Calculated properties

ZrO₂ (polar orthorhombic, Pca2_1) with Ce on 6.25% of cation sites, dopants filling adjacent cation planes in turn, the planes perpendicular to the orthorhombic c axis of the polar phase, Zr₃₀Ce₂O₆₄ cell at zero stress, coherent polarization reversal via the tetragonal structure / DFT-LDA (remark: the same calculation in r2SCAN+rVV10 missed its lab check; real films switch at far lower fields) / forward-switching intrinsic Ec, from the steepest gradient of the energy–polarization path: 7.6 MV/cm / ideal coercive field from the steepest point of the switching energy profile, backward: 7.6 MV/cm
ZrO₂ in the polar orthorhombic (Pca2₁) phase with anion-site N (3.12%) and compensating vacancies on 1.56% of the O sites, Zr₃₂O₆₁N₂ cell at zero stress, coherent polarization reversal via the tetragonal structure / DFT-LDA (remark: the same calculation in r2SCAN+rVV10 missed its lab check; real films switch at far lower fields) / forward-switching intrinsic Ec, from the steepest gradient of the energy–polarization path: 8.5 MV/cm / ideal coercive field from the steepest point of the switching energy profile, backward: 7.6 MV/cm
polar orthorhombic Hf₀.₅Zr₀.₅O₂ whose cation sites are 6.25% Gd and 3.12% Ge, with 1.56% of the O sites vacant to compensate, σ = 0, Zr₁₅Hf₁₄Gd₂GeO₆₃ SQS (one configuration), homogeneous P reversal through P4_2/nmc / DFT-LDA (remark: the same calculation in r2SCAN+rVV10 missed its lab check; real films switch at far lower fields) / forward-switching intrinsic Ec, from the steepest gradient of the energy–polarization path: 9.8 MV/cm / ideal coercive field from the steepest point of the switching energy profile, backward: 7.1 MV/cm
wurtzite-type Al₀.₈₃Sc₀.₁₇N with lutetium substituted on 16.7% of the cation sites, zero stress, one Al₃₂Sc₈Lu₈N₄₈ SQS supercell, coherent switching path through the planar layered-hexagonal structure / GGA-PBEsol (remark: the same calculation in r2SCAN+rVV10 missed its lab check; real films switch at far lower fields) / forward-switching intrinsic Ec, from the steepest gradient of the energy–polarization path: 12.6 MV/cm / ideal coercive field from the steepest point of the switching energy profile, backward: 14.0 MV/cm